At the DFT-r2SCAN level, GeSn₆C [R3m] (at 8 GPa) shows an electronic density of states near the Fermi level (within about 0.2 eV) of 0.303 states/eV per atom.

According to DFT-PBEsol, NbCoCu₄ [F4̄3m] (+3% biaxial strain in the (001) plane) (remark: doubtful: the average over energy may be far from the value at the Fermi level itself, and can even change the other way) has an electronic density of states near the Fermi level (within about 0.2 eV) of 0.427 states/eV per atom.

According to DFT-PBEsol, RhCoNi₂Pt₂ [Cm] has an electronic density of states near the Fermi level (within about 0.2 eV) of 1.357 states/eV per atom, an electron spin polarization in an energy window around E_F of -48.80 % and a highest spin moment of any atom of 1.988 μB.

At the DFT-r2SCAN level, ScPd₆Sn₂ [P6̄2m] shows an electronic density of states near the Fermi level (within about 0.2 eV) of 0.270 states/eV per atom, an isotropic shear modulus μ (Hill approximation) of 42.23 GPa, a Young's modulus (Voigt–Reuss–Hill average) of 115.0 GPa, an elastic tensor component C11 of 224.0 GPa, an elastic tensor component C12 of 126.3 GPa and an elastic tensor component C13 of 110.4 GPa.

At the DFT-r2SCAN level, NpSbTe [P4/nmm] shows an electronic density of states near the Fermi level (within about 0.2 eV) of 0.293 states/eV per atom, an electron spin polarization in an energy window around E_F of 56.87 % and a highest spin moment of any atom of 3.813 μB.

According to DFT (LDA), TiPtTe4 [P2/m] (at 1.5 GPa) has an electronic density of states near the Fermi level (within about 0.2 eV) of 0.647 states/eV per atom.

According to AM05, Ce₂Co₂SnGeH₂ [P4mm] has an electronic density of states near the Fermi level (within about 0.2 eV) of 1.762 states/eV per atom.

At the DFT-r2SCAN level, Rh2Pd [P-3m1] shows an electronic density of states near the Fermi level (within about 0.2 eV) of 1.572 states/eV per atom and an avg. Fermi velocity v_F of 3.680 10⁵ m/s.

At the N12 level, Sr3C [Cmme] (at 1 GPa) shows an electronic density of states near the Fermi level (within about 0.2 eV) of 1.027 states/eV per atom.

According to DFT-HSE06, NbPt₃ [Pm3̄m] (-1.5% uniaxial strain along [001]) has an electronic density of states near the Fermi level (within about 0.2 eV) of 1.069 states/eV per atom and an avg. Fermi velocity v_F of 3.109 10⁵ m/s.

At the DFT-HSE06 level, Y2ScIrGa3Sn2 [Amm2] shows an electronic density of states near the Fermi level (within about 0.2 eV) of 0.209 states/eV per atom.

At the SG4 level, La4Al2O [I4/mmm] (+1.2% shear strain between [110] and [001]) shows an electronic density of states near the Fermi level (within about 0.2 eV) of 0.904 states/eV per atom.